rev-vdW-DF2 on r2SCAN+rVV10 geometries run on one Cl atom on free-standing graphene with a six-atom hole (one ring) whose 6 rim atoms each carry one H, at the transition state for passing through (remark: the spin state depends on the k-mesh) finished: net spin moment = 0.00 μB
r²SCAN run on a-In–Ga–Zn–O with cation ratio In:Ga:Zn = 1:3:6, O atom (bonded to 3 Zn; 3.76 Å from the defect) at interstitial H (charge -1; as H on metal; nearest metals Ga at 1.6 Å, Zn at 2.1 Å, In at 2.7 Å, Zn at 3.2 Å and Ga at 3.3 Å) (remark: not checked against measurements; a learned potential made the glass; usually not the lowest form at this charge; includes a lasting rearrangement of the glass; without the cell's charged background, about 0.2 eV higher per unit of positive charge; with the core hole its sign may differ) finished: O 1s binding energy shift in the initial-state approximation, relative to the O mean in the pristine film = -0.36 eV, O 1s BE shift (initial state only, same atom, defective minus pristine) = -0.04 eV
r2SCAN+rVV10 run on amorphous SiO2 of ordinary density, built by bond switching, one CO molecule (remark: not checked against measurements; the glass is a bond-switching model) finished: ΔE_sol (free gas → lowest-energy site, negative if exothermic, median over 5 cells) = -0.33 eV, ZPE-corrected solution energy at the most stable site (relative to the free gas, negative if bound, median of 5 cells) = -0.29 eV
a collision-limit estimate on CCSD(T)//PBE0-D3(BJ) run on gas-phase reaction MoCpEt(CO)3 → MoCp(CO)3 + Et (remark: not checked against measurements) finished: log10 of the upper limit to the high-pressure-limit rate constant (s⁻¹) at 200 °C = 0.0, log10 of the upper limit to the high-pressure-limit rate constant (s⁻¹) at 300 °C = 3.5, log10 of the upper limit to the high-pressure-limit rate constant (s⁻¹) at 400 °C = 6.0
PBEsol run on Hf₀.₅Zr₀.₅O₂ in the polar orthorhombic Pca2_1 structure with W replacing 12.5% of the cations and 6.25% of the cation sites left empty for charge compensation, zero stress, single Zr₁₄Hf₁₂W₄O₆₄ SQS, homogeneous polarization switching via the tetragonal phase (remark: the same calculation in r2SCAN+rVV10 missed its lab check; the polar phase is strongly distorted; the tetragonal structure is distorted; real films switch at far lower fields) finished: intrinsic coercive field from the maximum slope of the switching path, forward = 28.4 MV/cm, intrinsic coercive field for backward switching, from the steepest slope of the energy path = 26.8 MV/cm
r2SCAN-D4//ωB97X-D3(BJ) run on the gas-phase dissociative ionization e⁻ + Ge(SH)3 → Ge(SH)2 + SH⁺ + 2 e⁻ (remark: not checked against measurements) finished: thermochemical threshold at 0 K = 11.82 eV
r²SCAN run on oxygen vacancy near the a-Al₂O₃/a-SiO₂ interface, 1.2 Å from interface 2 in a-Al₂O₃, coordinated by 2 Al (remark: one site in one model; shallow levels aren't counted; includes a wider rearrangement of the stack; a lower structure may be missing) finished: stable charge state at the a-Al₂O₃ VBM = 2 e, stable charge state at the CBM of amorphous Al₂O₃ = 0.00 e
ωB97M-V//r2SCAN+rVV10 run on NiF₂(110) slab, reaction Ni* + 2 F* + 2 Hacac(g) → Ni vacancy + Ni(acac)2(g) + 2 HF(g) at a top Ni atom (originally bonded to 5 F), 1.20 nm² surface cell (remark: r2SCAN+rVV10 missed its lab check on which materials etch; another spin state is close in energy) finished: total reaction energy per atom removed = 4.03 eV
r²SCAN run on a-In–Ga–Zn–O with cation ratio In:Ga:Zn = 4:1:1, O atom (bonded to 3 In; 3.96 Å from the defect) at an O vacancy holding one H (charge -1; as H on metal; the missing O was bonded to 2 In and 2 Ga; nearest metals Ga at 1.8 Å, Ga at 2.2 Å, In at 2.3 Å, In at 2.3 Å and Ga at 3.4 Å) (remark: such values missed their lab check; a learned potential made the glass; the structure isn't a minimum in HSE06; it may ionize in a larger cell; metals trap two of the electrons, and in HSE06 such forms are almost never as stable as charge +1) finished: ¹⁷O quadrupole coupling constant (C_Q) = 5.56 MHz, η (EFG) = 0.20
ωB97M-V//ωB97X-D3(BJ) run on gas-phase dissociative ionization e⁻ + LaEtCl2 → LaEtCl⁺ + Cl + 2 e⁻ (remark: not checked against measurements) finished: thermochemical threshold at 0 K = 10.65 eV
PBEsol on rescaled r2SCAN geometries run on orthorhombic IrSi (space group Pnma), isolated [001] wire in vacuum, 0.42 nm in diameter,, 6 atoms/cell, cell formula Ir₃Si₃ (remark: partly reconstructed from the ideal cut) finished: electronic DOS per atom at the Fermi energy (smearing applied, Fermi energy in the bandgap) = 0.0862 states/(eV atom)
optB88-vdW//rev-vdW-DF2 run on orthorhombic F₄Ir (space group Fdd2) (remark: not checked against measurements; open d shells are described poorly without a U) finished: heat of formation = -1.52 eV atom⁻¹